compound, space group, case, functional, remark, result
bare m-ZrO2(-111) surface, -, "N atom (bonded to 2 C and Si) of intact adsorbed SiH3(NiPr2), adsorbate coverage of 0.75 per nm²", r2SCAN+rVV10, -, minimum bond distance r_min(N–C) 1.49 Å; longest N–C bond 1.50 Å; N–Si bond length 1.76 Å; height above the topmost non-hydrogen atom of the adsorbate-free surface 1.8 Å
rutile GeO2, P42/mnm, "Sb on Ge's site next to a vacancy of O, charge +1, atom: Ge with 5 O at 1.80 to 1.90 Å, 2.1 Å from the defect", r2SCAN ΔSCF, such values missed their lab check, binding-energy shift of the Ge 2p photoemission peak from its position in the defect-free material 0.30 eV; initial-state term of ΔEB(Ge 2p) (defective minus perfect crystal) 0.64 eV; ΔEB(Ge 2p) due to final-state effects (vs. the pristine host) -0.34 eV
amorphous In-Zn oxide (In:Zn = 1:3), -, "Zn atom (bonded to 4 O at 1.96 to 2.08 Å) (the higher in coupling of 2 such), defect-free, quenched sample 5", LAK on r2SCAN geometries, such values missed their lab check; a learned potential made the glass, ⁶⁷Zn NMR quadrupolar coupling parameter C_Q 21.5 MHz
In-Zn-O in the amorphous phase (In:Zn at. ratio 1:2), -, "O atom (bonded to 1 In and 3 Zn; 2.94 Å from the defect) at an O vacancy with one H 2.9 Å away (charge -1; as H on metal; the missing O was bonded to 1 In and 3 Zn; the metals nearest to the vacant site are Zn at 1.5 Å, Zn at 1.6 Å, Zn at 1.9 Å, In at 2.7 Å and In at 2.9 Å)", HSE06 on r2SCAN geometries, "such values missed their lab check; a learned potential made the glass; metals trap two of the electrons, and in HSE06 such forms are almost never as stable as charge +1", ¹⁷O C_Q -1.14 MHz
pristine ZrN(100), -, "ordered monolayer of the phosphonic acid C18H39O3P (R-PO(OH)2 → RPO3H* + ½ H2, R = octadecyl), Γ = 3.18 molecules nm⁻², 1/cell", optB88-vdW on rev-vdW-DF2 geometries, not checked against measurements; noisy by about 0.05 eV, work function Φ of the uncoated substrate 2.70 eV
reaction RuCp2* → Ru(cyclo[CCHCHCHCH])(Cp)* + H* on Ru(0001) precovered with 3.8 CO per nm², -, supercell area of 1.59 nm², harmonic transition-state theory on rev-vdW-DF2, "this method missed its lab check on clean surfaces' barriers; any barrier to entering the layer is left out; may be too fast, as any rise to the separated fragments isn't counted", "base-10 logarithm of the reaction probability per incident gas molecule at 300 °C, if not blocked by the layer 0.0"
"silicon- and titanium-codoped HfO2, space group Pbcn (No. 60), cation-site fractions 6.25% Si and 6.25% Ti", -, "relaxed lattice parameters and positions (zero stress), one Hf28Si2Ti2O64 SQS, no configurational averaging", GGA-PBEsol, not checked against measurements, pseudocubic short-axis length 4.857 Å; intermediate pseudocubic lattice constant 5.120 Å; longest edge of the pseudocubic cell 5.607 Å
wurtzite indium nitride, -, point defect Ca_In, DD-RSH-CAM, an unsure finite-size correction; this method missed its lab check on levels, zero-phonon line (ZPL) for electron capture at q = 0 0.32 eV; lattice relaxation energy for electron capture by the 0 charge state 0.48 eV; average phonon energy ⟨ħω⟩ for electron trapping at a defect of charge 0 42 meV; lower-bound estimate of the Huang–Rhys parameter S for electron trapping in charge state 0 11.6; classical nonradiative multiphonon (NMP) barrier for electron capture in charge state 0 0.01 eV
titanium carbide, Fm-3m, "Na impurity, chemical-potential range limited by precipitation of the pure elements or by vacancies forming spontaneously, without other compounds as competing phases", r²SCAN, this method missed its lab check; this route is in doubt, "equilibrium activation energy for diffusion by the Ti vacancy mechanism, relative to its most stable site (Ti-rich limit) 7.54 eV; Q (V_Ti mechanism, equilibrium, C-rich, from the most stable site) 6.74 eV"
the gas-phase protolysis Si(OCH3)4 + HCl → SiCl(OCH3)3 + CH3OH, -, -, PBE0-D3(BJ) on a saddle from the learned potential OrbMol-v2, not checked against measurements; DFT didn't confirm this saddle, saddle-point electronic energy on the singlet PES relative to the reactant asymptote 50.4 kJ/mol
reaction Zr(C2H5)CpCl2* → ZrCpCl2* + C2H5* on Al-terminated D023-ZrAl3(110), -, -, harmonic transition-state theory on r2SCAN+rVV10//rev-vdW-DF2, the same calculation in rev-vdW-DF2 missed its lab check on barriers, "log10(k_rev/s⁻¹) at 300 °C, per site at unit coverages 6.9"
α-alumina, -, "point defect As_Al, spin state with total moment 0 μB for defect charge 0 and 1 μB for defect charge -1", DD-r2SCAN + one-dimensional multiphonon theory with HSE06 coupling, "from an extrapolated curve; depends on where the coupling is taken; such values missed their lab check badly, and real capture can be far faster", electron capture cross section by direct multiphonon emission at room temperature for the defect in charge state 0 7.4e-15 cm²
In-Ga-O in the amorphous phase (In:Ga at. ratio 1:5), -, "Ga atom (bonded to 4 O; 2.57 Å from the defect) at interstitial H (charge -1; as a hydroxyl; nearest metals Ga at 2.6 Å, In at 2.7 Å, Ga at 2.8 Å, Ga at 2.9 Å and Ga at 3.2 Å)", HSE06 on r2SCAN geometries, "such values missed their lab check; a learned potential made the glass; metals trap two of the electrons, and in HSE06 such forms are almost never as stable as charge +1; includes a lasting rearrangement of the glass", ⁷¹Ga C_Q -13.4 MHz
"the transition state in the aqueous oxidation of the Si-Si bond of SiF2-Si on an edge of a ten-atom cage cut from silicon and capped with H, as on a (100) face (a cluster model of silicon) by ClO⁻", -, "3 further explicit waters, etchant at 1 mol/L, one-step oxidation; at this point: 2 Si-O bonds form, Si-Si breaks and O-Cl breaks", ωB97M-V/SMD//B3LYP-D4, -, Si–Si(leaving group) Wiberg bond index 0.91; IAO charge on the central Si atom 1.23 e; IAO partial charge of the leaving silicon atom -0.03 e; Wiberg bond index (WBI) for the incipient Si–O bond 0.18
Cu, Fm-3m, "ordered alloy with W on 1 of 16 Cu sites, neutral Cu15W cell of symmetry Im-3m, in tension along [110], other stresses relaxed", r²SCAN, -, spacing of the Cu-Cu neighbours stretched most by the load at 0% strain in tension 2.530 Å; spacing of the Cu-Cu neighbours stretched most by the load at 1% strain in tension 2.562 Å; spacing of the Cu-Cu neighbours stretched most by the load at 2.5% strain in tension 2.610 Å; spacing of the Cu-Cu neighbours stretched most by the load at 5% strain in tension 2.692 Å; spacing of the Cu-Cu neighbours stretched most by the load at 6.2% strain in tension 2.733 Å; spacing of the Cu-Cu neighbours stretched most by the load at 6.9% strain in tension 2.754 Å
(100)-oriented orthorhombic Hf0.5Zr0.5O2 on amorphous SiO2, -, Si atom (bonded to 4 O at 1.58 to 1.70 Å; 1.0 Å from the defect's centre; 1.0 Å into the amorphous SiO2 from the interface) at an O vacancy with added 2 H (charge +2; 0.7 Å into the amorphous SiO2 from the interface) in a stack, PBEsol ΔSCF on HSE06 geometries, atoms' shifts narrowly missed their lab check; one small model of the interface; the alloy is an ordered stand-in; includes a wider rearrangement of the stack; the frozen core made Si's shifts 12% too large in test molecules, "Si 2p BE shift (reference: mean peak position inside the amorphous SiO2, defect absent) 0.44 eV; initial-state (IS) core-level shift ΔEIS of Si 2p, with the mean binding energy inside the defect-free amorphous SiO2 taken as zero 0.85 eV; final-state contribution to the Si 2p core-level shift relative to the mean line inside defect-free amorphous SiO2 -0.41 eV"
zircon (ZrSiO4), -, point defect Ir_Si, r²SCAN, -, "shortest Ir–O bond length, q = +3 1.77 Å; displacement of Ir from the lattice site in charge state +3 0.26 Å; shortest Ir–O bond length, q = +2 1.77 Å; displacement of Ir from the lattice site in charge state +2 0.30 Å; shortest Ir–O bond length, q = +1 1.83 Å; displacement of Ir from the lattice site in charge state +1 0.01 Å"
"H_i near the SiO2/GaN interface, both polar faces of GaN", -, "1.5 Å into the amorphous SiO2 from interface 1, the Ga face, (0001), of GaN against SiO2, bonded to 1 O at charge +1, bonded to 1 Ga at charge -1", HSE, one site in one model, "net spin polarization N↑ − N↓ in charge state -1 0.00 μB; shortest interatomic distance from the H atom to a bonded neighbour, Ga, charge state -1 1.542 Å; intrinsic atomic orbital charge, H atom, q = -1 -0.12 e"
a-In–Ga–Zn–O with cation ratio In:Ga:Zn = 2:1:2, -, "Zn atom (with a share of the trapped electrons; neighbours O at 2.10, 2.13, 2.15 and 2.27 Å; nearest metal Ga at 2.61 Å; 1.92 Å from the defect) at an O vacancy (charge 0; the missing O was bonded to 2 Ga and 1 Zn; nearest metals Ga at 1.3 Å, Zn at 1.9 Å, Ga at 2.7 Å, Zn at 2.8 Å and In at 3.4 Å)", HSE06 on r2SCAN geometries, "such values missed their lab check; a learned potential made the glass; includes a lasting rearrangement of the glass; the sign means little, as η is near 1", ⁶⁷Zn NMR quadrupolar coupling parameter C_Q -11.6 MHz; quadrupolar asymmetry 0.98
"Si(100)-(2×1), with one H on each dimer atom", -, "band of the bend of SiH bonded to three Si (4 modes per cell) at the reacting site after the step Si-H* + Hf(NEt2)4 → Si-Hf(NEt2)3* + HNEt2, 1.2 nm² cell", GGA-PBEsol, the product may have lower forms, intensity-weighted mean harmonic frequency 604 cm-1
amorphous In-Ga-Zn oxide (In:Ga:Zn = 3:2:1), -, "In atom (with a share of the trapped electrons; neighbours O at 2.12, 2.21, 2.22 and 2.34 Å; H at 2.11 Å; nearest metal Ga at 2.53 Å; 1.82 Å from the defect) at an O vacancy holding one H (charge -1; as H on metal; the missing O was bonded to 2 In and 1 Ga; nearest metals Ga at 1.7 Å, In at 1.8 Å, In at 2.2 Å, Ga at 3.1 Å and Ga at 3.4 Å)", r²SCAN, "such values missed their lab check, which had only other elements; a learned potential made the glass; it may ionize in a larger cell; metals trap two of the electrons, and in HSE06 such forms are almost never as stable as charge +1", ¹¹⁵In quadrupolar coupling constant C_Q -297 MHz; quadrupolar asymmetry 0.68
Al at the W Σ3 (112) symmetric tilt GB with [1-10] tilt axis (bcc), -, one impurity atom per 0.74 nm², r²SCAN, only its sign was checked against measurements, "Δ(2γ_int) per solute atom in the Rice-Wang model, solute at its most stable site on either fracture surface (negative = embrittling) -1.21 eV; work of separation with solute minus that without, per area (solute at the most stable site of either fracture surface) -0.26 J/m2"
transition state of chlorine in-diffusion at the aluminum-terminated Al3Ti(110) surface, -, "1.4 Cl nm⁻², linking the most stable surface site with the most stable site at a depth of 2.15–5 Å", rev-vdW-DF2, the saddle leads to a state with a displaced host atom, maximal displacement magnitude among host atoms 0.70 Å; energy cost of distorting the host lattice 3.04 eV
amorphous SiO2 network averaging 1/6 OH group per Si atom (model stoichiometry Si36O75H6), -, "reaction Si-OH + H2S → Si-SH + H2O of one molecule with one Si-OH bond, one typical bond, r(Si–O) = 1.61 Å, CN(attacked Si) = 4 O, CN(leaving O) = 1 H + 1 Si, θ at O = 120° relative to the bond", transition-state theory on r2SCAN+rVV10, not checked against measurements; the glass is a bond-switching model; may be several orders of magnitude too high; no tunnelling or back reaction, "lg k at 25 °C (rate constant k in s⁻¹, reactant molecule already beside the bond) -21.0; log10 of the reaction rate per bond in s⁻¹ at 25 °C, in equilibrium with the gas at 1 bar -21.5"
"the aqueous conversion of [LaBr(H2O)7]²⁺ (square antiprismatic, singlet) to [LaBr(H2O)9]²⁺ (bicapped square antiprismatic, singlet)", -, balanced by liquid water, LC-ωPBE-D3(BJ)/SMD//B3LYP-D4 with no outer waters, not checked against measurements, standard ΔG at 25 °C 26.9 kJ/mol
hydroxylated (101) face of α-cristobalite SiO2 with 4.9 OH nm⁻² present as single silanols, -, "band of the Mo-O stretch of O bonded to Mo and Si (mixed with the Si-O stretch of O bonded to Mo and Si; one mode per cell) at the reacting site after the step O-MoCl4* + SiH4 → O-MoHCl3* + SiH3Cl (earlier: MoCl5 binds at O-H and loses Cl as HCl), 1.6 nm² surface cell", r2SCAN+rVV10, such values missed their lab check in r2SCAN+rVV10; noisy force constants; the product may have lower forms, harmonic frequency 1020 cm-1; harmonic vibrational frequency upon H-to-D isotopic substitution 1015 cm-1
an O vacancy with added NH near the interface of amorphous SiO2 on amorphous InGaZnO4, -, 2.2 Å into the amorphous InGaZnO4 from interface 1, HISS, one site in one model; a lower structure may be missing; includes a wider rearrangement of the stack; not checked against measurements, Eb (positive if bound) relative to an isolated NH radical at fixed charge +2 2.32 eV
non-crystalline In2O3, -, "In atom (bonded to 6 O at 2.07 to 2.52 Å), quenched structure 7, no defects", LAK on r2SCAN geometries, "such values missed their lab check, which had only other elements; a learned potential made the glass; the sign means little, as η is near 1", ¹¹⁵In quadrupolar coupling constant C_Q -272 MHz
tetragonal (P42/nmc) Hf0.75Zr0.25O2 with Ca on 3.12% of the cation sites and compensating vacancies on 1.56% of the O sites, -, "stress-free, one quasi-random Hf23Zr8CaO63 cell", r2SCAN+rVV10, -, crystal volume per cation-sublattice site 33.20 Å³
a-In–Ga–Zn–O with cation ratio In:Ga:Zn = 1:3:6, -, "O atom (bonded to 2 Ga and 1 Zn; 3.81 Å from the defect) at an O vacancy with one H 4.0 Å away (charge -1; as H on metal; the missing O was bonded to 2 Ga and 2 Zn; the metals nearest to the vacant site are Ga at 1.3 Å, Zn at 1.8 Å, Zn at 2.0 Å, Zn at 3.1 Å and Ga at 3.6 Å)", LAK on r2SCAN geometries, "such values missed their lab check; a learned potential made the glass; metals trap two of the electrons, and in HSE06 such forms are almost never as stable as charge +1; includes a lasting rearrangement of the glass", ¹⁷O C_Q 4.07 MHz
a-In–Ga–Zn–O with cation ratio In:Ga:Zn = 1:4:1, -, "Ga atom (with a share of the trapped electrons; neighbours O at 1.86, 1.86 and 1.95 Å; nearest metal In at 2.59 Å; 3.9 Å from the defect) at interstitial H (charge -1; as a hydroxyl; nearest metals Ga at 2.5 Å, Zn at 2.5 Å, Ga at 2.5 Å, Ga at 2.5 Å and Ga at 2.7 Å)", r²SCAN, "not checked against measurements; a learned potential made the glass; metals trap two of the electrons, and in HSE06 such forms are almost never as stable as charge +1; includes a lasting rearrangement of the glass; without the cell's charged background, about 0.2 eV higher per unit of positive charge; with the core hole its sign may differ", "initial-state gallium 1s core-electron binding energy minus its mean value in the film without defects 0.25 eV; Ga 1s binding energy shift in the initial-state approximation, relative to the same atom without the defect 0.45 eV"
CH3OH adsorbate on the Mo(321) slab with a pre-existing adlayer of 2.4 Cp rings/nm², -, supercell area of 1.67 nm², optB88-vdW//rev-vdW-DF2, the same calculation in rev-vdW-DF2 missed its lab check on clean surfaces; the layer has a lower arrangement that the search missed; the clean surface's cell may differ in width, adsorption energy penalty vs. the clean surface (positive = weaker binding) 0.37 eV